crystal & symmetry & system & functional & result \\
\hline
tetragonal In4S5 & I4/m & wavelength: 633, thickness: 10 & DFT-r2SCAN & contrast of the reflectance between polarisations at 633 nm 12 points; redness a* less yellowness b* 21 \\
rhombohedral Sc7O2N5 & R-3m & - & DFT-r2SCAN & contrast of the reflectance between polarisations at 633 nm 26 points; mean ε2 of the transitions between bands from 800 to 2500 nm 10.9; mean absorption of a small sphere in water from 700 to 1350 nm 33.6 μm² per μm³; mean absorption of a small sphere in water from 400 to 700 nm 10.3 μm² per μm³ \\
Na2W2O5N & P4/mmm & - & DFT-r2SCAN & contrast of the reflectance between polarisations at 633 nm 4 points; mean ε2 of the transitions between bands from 800 to 2500 nm 0.3; mean absorption of a small sphere in water from 700 to 1350 nm 39.6 μm² per μm³; mean absorption of a small sphere in water from 400 to 700 nm 3.4 μm² per μm³ \\
tetragonal Ca4AgO5 & I4/m & - & DFT-r2SCAN & contrast of the reflectance between polarisations at 633 nm 8 points; mean ε2 of the transitions between bands from 800 to 2500 nm 1.3; mean absorption of a small sphere in water from 700 to 1350 nm 17.9 μm² per μm³; mean absorption of a small sphere in water from 400 to 700 nm 9.0 μm² per μm³ \\
tetragonal K3IrB & P4/nmm & - & DFT-r2SCAN & contrast of the reflectance between polarisations at 633 nm 21 points; mean ε2 of the transitions between bands from 800 to 2500 nm 6.4; mean absorption of a small sphere in water from 700 to 1350 nm 39.9 μm² per μm³; mean absorption of a small sphere in water from 400 to 700 nm 34.9 μm² per μm³ \\
CuRe2O6 & Immm & - & DFT-r2SCAN & contrast of the reflectance between polarisations at 633 nm 21 points; mean ε2 of the transitions between bands from 800 to 2500 nm 18.9; mean absorption of a small sphere in water from 700 to 1350 nm 11.0 μm² per μm³; mean absorption of a small sphere in water from 400 to 700 nm 43.3 μm² per μm³ \\
monoclinic Cd2B9N9 & P2/m & wavelength: 633, thickness: 10 & DFT-r2SCAN & contrast of the reflectance between polarisations at 633 nm 59 points \\
orthorhombic Mg3NbN3F & Pmmm & - & DFT-r2SCAN & contrast of the reflectance between polarisations at 633 nm 11 points; mean ε2 of the transitions between bands from 800 to 2500 nm 8.0; mean absorption of a small sphere in water from 700 to 1350 nm 23.6 μm² per μm³; mean absorption of a small sphere in water from 400 to 700 nm 3.3 μm² per μm³ \\
tetragonal SrLa2Bi2O2 & I4/mmm & - & DFT-r2SCAN & contrast of the reflectance between polarisations at 633 nm 44 points; redness a* less yellowness b* 22 \\
rhombohedral Ca9Pd & R-3 & - & DFT-r2SCAN & contrast of the reflectance between polarisations at 633 nm 0 points; mean ε2 of the transitions between bands from 800 to 2500 nm 23.0; mean absorption of a small sphere in water from 700 to 1350 nm 4.9 μm² per μm³; mean absorption of a small sphere in water from 400 to 700 nm 81.5 μm² per μm³ \\
cubic SrVO3 & Pm-3m & - & DFT-r2SCAN & contrast of the reflectance between polarisations at 633 nm 0 points; mean ε2 of the transitions between bands from 800 to 2500 nm 0.1; mean absorption of a small sphere in water from 700 to 1350 nm 21.7 μm² per μm³; mean absorption of a small sphere in water from 400 to 700 nm 3.0 μm² per μm³ \\
Li2TaO3 & Immm & - & r2SCAN+rVV10 & contrast of the reflectance between polarisations at 633 nm 92 points \\
trigonal Sr2LaO3 & P-3m1 & - & r2SCAN+rVV10 & contrast of the reflectance between polarisations at 633 nm 8 points; mean ε2 of the transitions between bands from 800 to 2500 nm 4.2; mean absorption of a small sphere in water from 700 to 1350 nm 29.5 μm² per μm³; mean absorption of a small sphere in water from 400 to 700 nm 19.6 μm² per μm³ \\
tetragonal SrLaC4 & I4_1/amd & - & DFT-r2SCAN & contrast of the reflectance between polarisations at 633 nm 62 points; mean ε2 of the transitions between bands from 800 to 2500 nm 11.6; mean absorption of a small sphere in water from 700 to 1350 nm 35.1 μm² per μm³; mean absorption of a small sphere in water from 400 to 700 nm 15.8 μm² per μm³ \\
Ca2RhO4 & Cmce & - & DFT-r2SCAN & contrast of the reflectance between polarisations at 633 nm 6 points; mean ε2 of the transitions between bands from 800 to 2500 nm 0.5; mean absorption of a small sphere in water from 700 to 1350 nm 7.3 μm² per μm³; mean absorption of a small sphere in water from 400 to 700 nm 15.3 μm² per μm³ \\
rhombohedral Rb11Ag3O5 & R-3m & - & r2SCAN+rVV10 & contrast of the reflectance between polarisations at 633 nm 25 points \\